Relaxed structures from a DFT study of the reaction SiH3N(CH3)2* → N(CH3)2* + SiH3* on Si-terminated tetragonal MoSi2(112) precovered with 8.1 CO per nm²

They can include metastable forms and reference structures, such as a clean host or a free molecule. Learned potentials proposed many of the starting structures, and made any amorphous part.

A slab (C10Mo24O10Si60), relaxed in rev-vdW-DF2 with the first 48 atoms held:
104
Lattice="12.8556 0 0 -3.222 9.6417 0 0 0 25" pbc="T T F"
Si 3.178 3.18 6
Si 9.606 3.18 6
Si -0.039 6.394 6
Si 6.389 6.394 6
Si 3.172 9.608 6
Si 9.6 9.608 6
Si 5.609 2.397 6.673
Si 12.036 2.397 6.673
Si 2.392 5.611 6.673
Si 8.82 5.611 6.673
Si -0.825 8.825 6.673
Si 5.603 8.825 6.673
Mo 1.581 1.583 7.321
Mo 8.009 1.583 7.321
Mo 4.793 4.797 7.321
Mo 11.22 4.797 7.321
Mo 1.576 8.011 7.321
Mo 8.004 8.011 7.321
Si 3.982 0.769 7.968
Si 10.41 0.769 7.968
Si 0.765 3.983 7.968
Si 7.193 3.983 7.968
Si 3.977 7.197 7.968
Si 10.404 7.197 7.968
Si 3.196 3.199 8.641
Si 9.624 3.199 8.641
Si -0.02 6.413 8.641
Si 6.407 6.413 8.641
Si 3.191 9.627 8.641
Si 9.619 9.627 8.641
Mo 5.597 2.385 9.289
Mo 12.024 2.385 9.289
Mo 2.38 5.599 9.289
Mo 8.808 5.599 9.289
Mo -0.836 8.813 9.289
Mo 5.591 8.813 9.289
Si 1.57 1.571 9.937
Si 7.997 1.571 9.937
Si 4.781 4.785 9.937
Si 11.209 4.785 9.937
Si 1.564 7.999 9.937
Si 7.992 7.999 9.937
Si 4 0.787 10.609
Si 10.428 0.787 10.609
Si 0.784 4.001 10.609
Si 7.212 4.001 10.609
Si 3.995 7.215 10.609
Si 10.423 7.215 10.609
Mo 3.234 3.164 11.289
Mo 9.612 3.222 11.299
Mo -0.036 6.435 11.318
Mo 6.373 6.412 11.314
Mo 3.178 9.615 11.317
Mo 9.605 9.6 11.279
Si 5.61 2.382 11.904
Si 12.038 2.397 11.893
Si 2.383 5.572 11.859
Si -0.85 8.78 11.919
Si 5.578 8.881 11.873
Si 8.777 5.585 11.952
Si 1.565 1.613 12.601
Si -1.599 4.832 12.591
Si 4.796 4.796 12.639
Si 1.547 8.039 12.604
Si 8.005 8.011 12.637
Si 8.079 1.644 12.659
Mo 0.832 3.957 13.091
Mo 10.465 0.864 13.166
Mo 4.022 0.835 13.314
Mo 7.134 3.979 13.271
Mo 10.345 7.257 13.279
Mo 4.003 7.206 13.35
Si 12.73 0.109 13.835
Si 3.123 9.48 13.833
Si 3.083 3.28 13.858
Si 6.376 6.311 13.951
Si 10.205 3.194 14.154
Si -0.222 6.435 14.305
Si 6.129 8.724 14.308
C -0.911 4.156 14.428
Si 2.075 5.799 14.376
Si -1.103 9.203 14.411
Si 9.06 5.303 14.509
Si 5.683 2.417 14.583
Si -0.245 2.439 15.044
C 7.516 3.624 15.212
C 3.784 1.026 15.303
C 4.46 3.658 15.335
C 10.056 7.433 15.253
C 6.713 1.006 15.4
O -0.875 5.206 15.36
C 4.074 7.238 15.374
C 7.649 6.182 15.618
C -0.151 8.033 15.634
C 1.976 5.421 16.24
O 4.352 4.382 16.285
O 7.256 0.715 16.423
O 7.694 3.458 16.363
O 9.953 7.61 16.404
O 3.665 1.142 16.463
O 4.106 7.329 16.53
O 7.348 6.369 16.744
O 0.262 7.947 16.743
O 1.686 5.187 17.321
